First-principles data

At the transition-state theory on PBE0-D3(BJ) level, the gas-phase reaction CoBr2 + H2 → CoHBr + HBr (remark: not checked against measurements; the saddle lies below the separated products; oxidative addition wasn't searched) shows a lg(k′/s⁻¹) at 200 °C and 100 Pa coreactant partial pressure, pseudo-first-order of -8.9, a lg(k′/s⁻¹) at 300 °C and 100 Pa coreactant partial pressure, pseudo-first-order of -6.3 and a lg(k′/s⁻¹) at 400 °C and 100 Pa coreactant partial pressure, pseudo-first-order of -4.4. According to RPBE//rev-vdW-DF2, CH₃CH(CH₃)NC(CH₃)N* → CH₃C(CH₃)NC(CH₃)N* + H* on Co/Si-terminated CoSi(100) has an activation energy from the adsorbed reactant of 0.54 eV. At the hybrid DFT (HSE06) level, interstitial N in β-Ga2O3 [C2/m] (charge +1, spin 1, about Cs symmetry, nucleus: N with 1 O at 1.22 Å and 2 Ga at 2.04 to 2.05 Å, part of the defect and with the most spin) shows a ¹⁴N HFC principal value A_ii (lowest in magnitude) of -15.0 MHz, an intermediate-magnitude principal value of the ¹⁴N hyperfine tensor of 21.8 MHz, a ¹⁴N HFC tensor principal value of greatest magnitude of 41.9 MHz and a core contribution to A_iso(¹⁴N) of -29.9 MHz. According to r2SCAN+rVV10, a top Ni atom (originally bonded to 5 Cl) carrying 2 py (py = pyridine) on NiCl2(10-14) (1.44 nm² cell) has a Bader net atomic charge (NAC) of Ni of 1.16 e, a Σq_Bader over the ligands of 0.23 e, a Δz of the Ni atom (positive outward) of 1.58 Å, a shortest Ni-surface bond distance, d_min of 2.34 Å and a remaining back-bond count of the Ni atom to the surface of 3. According to harmonic transition-state theory on RPBE//rev-vdW-DF2, the H-transfer step from adsorbed CH₃C(C)C(C)CHCHCC to the Ru(0001) surface, CH₃C(C)C(C)CHCHCC* → CH₂C(C)C(C)CHCHCC* + H* has a log10 k_fwd (s⁻¹) at 200 °C of 3.6, a log10 k_fwd (s⁻¹) at 300 °C of 5.2, a log10 k_fwd (s⁻¹) at 400 °C of 6.3 and a log10 of the reverse rate constant in s⁻¹ at 300 °C, per site at unit coverages of 6.1. According to r2SCAN ΔSCF, a vacancy of Mg in MgO [Fm-3m] (charge -2, atom: Mg with 6 O at 1.98 to 2.12 Å, 4.2 Å from the defect) (remark: such values missed their lab check, which had only other elements; the frozen core may make Mg's shifts 10 to 20% too large) has a Mg 2p core-level shift relative to the perfect crystal of -0.96 eV, an initial-state Mg 2p binding-energy shift with respect to the pristine crystal of -0.93 eV and a final-state contribution to the Mg 2p core-level shift relative to the perfect crystal of -0.03 eV. At the PBE0-D3(BJ)//ωB97X-D3(BJ) (ωB97X-V for some structures) level, the reactant complex of the gas-phase oxidative addition MoCp(CO)(NO) + H2O → MoHCp(OH)(CO)(NO) (singlet) (remark: not checked against measurements) shows a relative enthalpy at 298 K (vs. separated reactants) of -91.9 kJ mol⁻¹. At the rev-vdW-DF2 level, an adlayer of dmap on Ni-terminated δ-Ni2Si(100) (axes b < a < c) (1.57 nm² cell, dmap: 1-dimethylamino-2-propoxide) (remark: not checked against measurements; a forced packing, past saturation) shows an E_form per adsorbate (average), coverage 3.8 nm⁻², gas-phase references CH₄, H₂O, NH₃ and H₂ of 4.03 eV. According to LC-ωPBE-D3(BJ)/SMD//B3LYP-D4 with no outer waters and a literature proton hydration energy, the aqueous equilibrium [In(C10H12N2O8)(H2O)2]⁻ ⇌ [In(C10H12N2O8)(OH)]²⁻ + H2O + H⁺ (ligand, in any protonation state: ethylenediaminetetraacetate) (remark: the same calculation in ωB97M-V/SMD missed its lab check; the method's mean absolute error on like measurements is 4.1 log units) has an acid dissociation exponent at 25 °C of 7.9. At the PBE0-D3(BJ)//ωB97X-D3(BJ) level, gaseous RuO2F (name: fluorodioxoruthenium) (remark: not checked against measurements) shows an EA_v of 2.73 eV, an EA (adiabatic) of 3.00 eV and a first VDE of the corresponding monoanion of 3.20 eV. According to harmonic transition-state theory on rev-vdW-DF2, CH₃CHCH₃(a) → CH₃CCH₃(a) + H(a) on the Si-terminated (112) face of the tetragonal polymorph of WSi₂ (remark: this method missed its lab check on barriers; the barrier may be too low, as DFT didn't follow the whole path) has a log10 k_fwd (s⁻¹) at 200 °C of -3.1, a log10 k_fwd (s⁻¹) at 300 °C of -0.4, a log10 k_fwd (s⁻¹) at 400 °C of 1.5 and a log10 of the reverse rate constant in s⁻¹ at 300 °C, per site at unit coverages of 4.2. According to ωB97M-V/SMD//B3LYP-D4, the third intermediate in the aqueous cleavage of the Si-O bond of SiF3-OSi(OSiH3)3 (a cluster model of SiO2) by F⁻ (3 further explicit waters, etchant at 1 mol/L, associative path; at this point: adduct) has a Wiberg bond index of the Si–O bond to the leaving group of 0.32, an IAO charge on the central Si atom of 1.98 e and a leaving O atom charge (IAO) of -0.85 e. According to LAK ΔSCF on r2SCAN geometries, an O atom (neighbours Zn at 1.86 Å (which has 3 O), Ga at 1.89 Å (4 O), Zn at 1.95 Å (3 O), Zn at 2.17 Å (3 O); 2.7 Å from the defect) at an O vacancy (charge 0; the missing O was bonded to 1 Ga and 2 Zn; nearest metals Zn at 1.6 Å, Ga at 1.6 Å, Zn at 2.2 Å, Zn at 2.6 Å and Ga at 3.3 Å) in In-Ga-Zn oxide (amorphous, 1:3:6 metal atomic ratio) (remark: not checked against measurements; a learned potential made the glass) has an O 1s core-level shift (CLS) from the mean O binding energy in the pristine film of 0.52 eV. According to HSE06 ΔSCF on r2SCAN+rVV10 geometries, a C atom (in C2H6N; bonded to 3 H and N; C-N 1.42 Å) of the adsorbed product of the step Hf(NMe2)4 → Hf(NMe2)3* + NMe2* on wurtzite (B4) ZnO with a bare (10-10) surface (adsorbed at a surface density of 0.75 × 10¹⁴ per cm²) (remark: not checked against measurements; the product may have lower forms) has a C 1s XPS chemical shift vs. C bonded to 3 H and one N in gaseous tetrakis(dimethylamido)hafnium of -0.63 eV. According to PBE0-D3(BJ)/SMD//B3LYP-D4, aqueous-phase Si-C bond scission by acidic hydrolysis (H₃O⁺) in the Si(OH)₃-CH₂SiH₃ cluster model of SiC or SiCO (6 additional explicit water molecules, 1 M etchant, direct pathway without adduct formation) (remark: this method missed its lab check; probably too high, as the hydronium must stay beside the bond) has a Gibbs energy of activation at 25 °C taken as the largest increase from the reactants or any preceding minimum of 148.1 kJ mol⁻¹ and a log10 of the Eyring rate constant per bond (s⁻¹) at 25 °C and 1 M etchant of -13.2. At the r2SCAN + T-matrix and Boltzmann transport level, N at the O position in wurtzite BeO (1 × 10²⁰ cm⁻³ neutral defects, each with 1 unpaired spin, at 300 K within the RTA) (remark: this method missed its lab check; leaves out scattering by the defect's spin or reorientation) shows a frequency below which phonons contribute 50% of κ_L of 11 THz and a MFP at the 50% point of the phonon thermal conductivity accumulation function of 58 nm. At the CCSD(T)//ωB97X-D3(BJ) level, the gas-phase dissociative ionization e⁻ + NHtBu → NtBu⁺ (rearranged) + H + 2 e⁻ (parent molecule: tert-butylaminyl radical) (remark: not checked against measurements) shows a 0 K thermochemical threshold energy of 9.79 eV. According to r2SCAN on PBEsol geometries, randomly placed Si vacancies in hexagonal Pd₂Si [P-62m] (defect-to-lattice-site ratio 3.2:100, corresponding to 10% of the silicon positions) (remark: many defects may have changed form on relaxing) has a DOS at E_F of 0.29 states/(eV atom). At the LAK on r2SCAN geometries level, an O atom (bonded to 2 In, 1 Ga and 1 Zn at 1.92 to 2.19 Å) in amorphous In-Ga-Zn oxide (In:Ga:Zn = 2:2:1) (defect-free, quenched sample 5) (remark: such values missed their lab check; a learned potential made the glass; the sign means little, as η is near 1) shows a ¹⁷O C_Q of -1.87 MHz. At the PBEsol ΔSCF on r2SCAN+rVV10 geometries level, an N atom (in N2, which has no bond to the surface; bonded to N; one of 2 alike) of reacted N2O (split into N2 (with no bond to the surface) and O (on Si)) on Si(100)-(2×1):H,OH with one of each on every dimer and all OH along the same edge of the row (adsorbed at a surface density of 0.85 × 10¹⁴ per cm²) (remark: other products may be lower; less sure, as electrons probably drifted into a level that the hole pulls down; a charge-transfer final state, so the main line may lie higher) shows a N 1s binding energy (referenced to the vacuum level of the adsorbate-free surface, calibrated to one measured line) of 405.63 eV. At the r2SCAN+rVV10 level, the reaction N-H* + MoO2Cl2 → N-MoO2Cl* + HCl (first ligand exchange) on AlN(10-10) surface with every top-layer Al capped by one NH₂ and every top-layer N capped by one H (slab model with a 0.93 nm² lateral cell) shows a r(Mo-N), bond formed, in the product geometry of 1.93 Å. According to PBE0-D3(BJ)//ωB97X-D3(BJ), the gas-phase reaction Si(CH3)3(NHSi(CH3)3) + cyclo[NHSiH2NHSiH2] → Si(CH3)3(NHSiH2NHSiH2NHSi(CH3)3) (second reactant: a molecular model of a silazane ring of two Si; surface modeled: silicon nitride) (remark: not checked against measurements; a structure keeps a stray imaginary mode) has an activation enthalpy ΔH‡ at 298 K for the singlet pathway from isolated reactants of 66.1 kJ mol⁻¹. According to r2SCAN+rVV10, a free-standing (10-10) film of 2 cation layers cut from hexagonal (P-3m1) La2O3 (orientation given in the axes of a 3.9 × 3.9 × 6.1 Å cell, both faces clean) (remark: not checked against measurements; it may have no barrier to the lower form; only metastable; the k-mesh can miss a band edge) has an ionisation energy I (mean of top and bottom faces) of 5.33 eV, a mean of the top- and bottom-surface EAs of 2.11 eV and a theoretical energy gap (counting any surface states) of 3.23 eV. According to HSE06 on r2SCAN+rVV10 geometries, P21/c Hf₀.₅Zr₀.₅O₂ with 3.12% of the cations replaced by Mn, charge-balanced by O vacancies at 1.56% site concentration (cell and ions relaxed to zero stress, single Zr₁₆Hf₁₅MnO₆₃ SQS cell) (remark: not checked against measurements) has a shift of the highest occupied level from its position in the polar Pca2_1 phase, using anion alignment of -0.05 eV and an anion-aligned conduction band edge, with the polar Pca21 phase's conduction band edge as zero of 0.19 eV.